Simulation summary

Task: estimate the a mean-field microkinetic model on r2SCAN+rVV10//rev-vdW-DF2 (worse than guessing on published processes) result for the thermal ALD cycle RuOF$_{4}$ / purge / Si$_{2}$H$_{6}$ / purge for Ru on Ru(0001) (doses: 10 Pa for 2 s then 100 Pa for 10 s, with 5 s purges) (remark: this model missed its lab check; some by-products' volatility is assumed; no growth of Ru, with solid Si favoured; that may be false, as this functional puts deposition too far uphill; a gap in growth may be false, as a full layer can jam in the model).
Answer: net GPC (Ru, 300 °C) 0.00 atoms/nm²